{"formula": "orthorhombic RhSn3", "sg": "Cmce, no. 64", "xc": "r²SCAN", "ωp [eV]": 3.81, "root-mean-square Fermi velocity [×10⁵ m/s]": 6.33, "electrical resistivity times electron MFP [×10⁻¹⁶ Ω m²]": 23.5, "ωp,min [eV]": 2.40, "maximum plasma energy ħω_p [eV]": 4.42, "figure of merit ρλ along the optimal transport axis [×10⁻¹⁶ Ω m²]": 18.2}
{"formula": "La2Ni4AuAs3", "sg": "P-4m2", "xc": "r²SCAN", "ωp [eV]": 3.24, "root-mean-square Fermi velocity [×10⁵ m/s]": 3.84, "electrical resistivity times electron MFP [×10⁻¹⁶ Ω m²]": 19.4, "ωp,min [eV]": 1.74, "maximum plasma energy ħω_p [eV]": 3.77, "figure of merit ρλ along the optimal transport axis [×10⁻¹⁶ Ω m²]": 14.7}